* ordered Zn0.5Hg0.5Se [Cm], +1% [001] uniaxial strain: MACE-MPA-0 (machine-learned potential) energy relative to the unstrained cell 0.399 meV/atom, uniaxial stress, positive in tension 0.474 GPa
* Cs2RbMg3H9 [R-3m], -3% strain along [11-20], no Poisson relaxation: r2SCAN energy relative to the unstrained cell 2.500 meV/atom, uniaxial stress, positive in tension -1.707 GPa
* Ti2CSi [P63/mmc], under biaxial strain of +0.5% in the (0001) plane: r2SCAN energy relative to the unstrained cell 0.707 meV/atom, mean in-plane stress, positive in tension 1.675 GPa
* Cu5Ge [R32], +2.4% biaxial strain in the (0001) plane, other dimensions held: SevenNet-0 (machine-learned potential) energy relative to the unstrained cell 10.89 meV/atom, mean in-plane stress, positive in tension 5.535 GPa
* Sr3Ca3GeO8 [C2/m], under biaxial strain of +3% in the (001) plane: PET-OMat-S+D3(BJ) (machine-learned potential) energy relative to the unstrained cell 17.26 meV/atom, mean in-plane stress, positive in tension 5.563 GPa
* Ba2Au4ZnGaIn2 [C222], +2% biaxial strain in the (001) plane: PBEsol energy relative to the unstrained cell 2.341 meV/atom, mean in-plane stress, positive in tension 0.957 GPa
* Cd2HfSnO6 [R3], under biaxial strain of -1.5% in the (0001) plane: MACE-MPA-0 (machine-learned potential) energy relative to the unstrained cell 5.659 meV/atom, mean in-plane stress, positive in tension -4.668 GPa
* ordered MgSe0.4Te0.6 [I-4m2], +1.6% [001] uniaxial strain: optB88-vdW energy relative to the unstrained cell 0.500 meV/atom, uniaxial stress, positive in tension 0.343 GPa